DFT results

dissociative electron attachment to gas-phase Mn(OAc) giving OAc⁻ and Mn by CCSD(T)//ωB97X-D3(BJ) (remark: not checked against measurements) => thermochemical threshold energy at 0 K 0.58 eV